Computed values

In the lab, KNbO3 (Amm2) shows a density of 4.64 g/cm³ (rhombic). Within r²SCAN, orthorhombic perovskite potassium niobium oxide is found to have a crystal density of 4.59 g/cm³ and a cohesive energy (E_coh) of 5.94 eV per atom. Li2MgH4 (space group I4/mmm) was studied in r²SCAN+rVV10, where its pressure dependence of the mean index of refraction d⟨n⟩/dP equals 5.83 10⁻³ per GPa, its max. stress optical coefficient (SOC) equals 19.14 per TPa, its highest AO figure of merit for longitudinal acoustic waves equals 2.54 10⁻¹⁵ s³/kg and its maximum Brillouin figure of merit n⁷p²/(ρv) equals 278 10⁻⁹ m² s/kg. scandium(III) chromate (space group Pbcn, orthorhombic) was studied in r²SCAN, where its ΔE_f equals -2.42 eV per atom. Within PBEsol, harmonic, CsMoN₂ (space group Fd3̄m, cubic) (element: Cs) is found to have a PBEsol frequency of the lowest zone-center optical mode (imaginary given as negative) of 40 cm^-1, a highest Γ-point phonon frequency without LO-TO splitting (PBEsol) of 1002 cm^-1, a lowest phonon frequency at cell-doubling q-points (PBEsol, negative if imaginary) of -46 cm^-1, a largest imaginary phonon frequency from PBEsol (shown as negative, 0 if none) of -46 cm^-1 and an ω_max (PBEsol phonons) of 1002 cm^-1. RbLiHfSe₃ (space group Cmcm, orthorhombic) was studied in r²SCAN+rVV10, averaged at 300 K, where its average hole effective mass equals 0.44 m_e. Na₃Sn (space group Fm3̄m, cubic) was studied in r²SCAN, where its atomic volume equals 27.6 Å^3/atom. Within r²SCAN+rVV10, AgWO3(OH)·H2O (space group P21) is found to have a ΔE_f of -1.43 eV per atom. Within r²SCAN, Na₂Sr(CO₃)₂ (space group P1, triclinic) is found to have a net magnetization of 0.00 Bohr magnetons per atom. BaPb(BO₃)₂ (space group R3̄, rhombohedral) was studied in r²SCAN, where its ΔE_f equals -2.32 eV per atom. KAcNb₂O₇ (space group Cmc2₁, orthorhombic) was studied in r²SCAN, where its net magnetization equals 0.00 Bohr magnetons per atom. alpha-NaFeO2-type KBiSe₂ was studied in r²SCAN+rVV10, where its crystal density equals 5.62 g/cm³, its decomposition energy (negative if stable) equals -66 meV atom⁻¹ and its cohesive energy (E_coh) equals 3.15 eV per atom. Within r²SCAN+rVV10, Mg3Al6Pb2C5 (space group P-3m1) is found to have a crystal density of 5.10 g/cm³, a decomposition energy (negative if stable) of 36 meV atom⁻¹, a cohesive energy (E_coh) of 4.70 eV per atom and an electronic density of states at the Fermi level N(E_F) of 0.09 per eV per atom. Within r²SCAN, Th₂C₇ (space group P3̄m1, trigonal) is found to have an atomic volume of 13.0 Å^3/atom. SrLa₃Te₂ (space group I4mm, tetragonal) was studied in linear response in PBEsol, where its λ_ep equals 0.57. Within HSE, Hg2WTe2O8 (space group P-1) is found to have a calculated energy gap including spin-orbit interaction of 3.98 eV and a decomposition energy (negative if stable) of 23 meV atom⁻¹. Li₂NiCoO₄ (space group P2/c, monoclinic) was studied in harmonic phonons (r²SCAN+U, with PBEsol+U's Born charges), where its lowest q = 0 optical phonon wavenumber at the r2SCAN+U level (negative for an unstable mode) equals 119 cm^-1, its max. phonon frequency at q = 0 (r2SCAN+U, without NAC) equals 656 cm^-1, its lowest phonon frequency at cell-doubling wave vectors (r2SCAN+U, negative if imaginary) equals 66 cm^-1, its lowest phonon frequency ω_min in r2SCAN+U (negative if imaginary, otherwise set to 0) equals 0 cm^-1, its maximum phonon frequency (r2SCAN+U) equals 667 cm^-1 and its centroid of the r2SCAN+U phonon DOS equals 406 cm^-1. Within r²SCAN with spin-orbit coupling, Na₄HgP₂ (space group R3̄m, rhombohedral) is found to have a bandgap computed using r2SCAN with SOC of 1.27 eV. Within r²SCAN, CuGa5Se8 (space group P-4) is found to have a net magnetization of 0.00 Bohr magnetons per atom. CaEuSnCl₆ (space group P3m1, trigonal) was studied in GGA-PBEsol, where its Hubbard-I promotion energy of an f electron into empty conduction states equals 3.3 eV. Within r²SCAN+rVV10, In₇Te₁₀ (space group R32, rhombohedral) is found to have an electron density-of-states effective mass of 1.25 m_e, a m*_e along the lightest axis of 0.54 m_e, an electron effective mass in the heaviest direction of 1.29 m_e, an energy of the next band above the CBM at the same k-point, relative to the CBM of 0.35 eV, a hole density-of-states effective mass of 5.47 m_e and a hole effective mass in the lightest direction of 2.73 m_e. Within HSE, TcAgP4 (space group C2/m) is found to have a calculated minimum vertical gap between the valence and conduction bands of 0.49 eV. Within phonons alone in PBEsol, at 300 K, with spin-orbit coupling, LiIr (space group P6₃/mmc, hexagonal) is found to have a phonon contribution to the electrical resistivity at room temperature, including spin-orbit effects of 15.53 μΩ cm and an electron MFP at room temperature, SOC included of 7.4 nm. Within r²SCAN, from the optical spectrum, Ca₂Pt₂In (space group C2/c, monoclinic) is found to have an intraband plasma energy ħω_p of 2.84 eV. Na₄CaBi₂ (space group R3̄m, rhombohedral) was studied in HSE, where its calculated band gap equals 0.40 eV.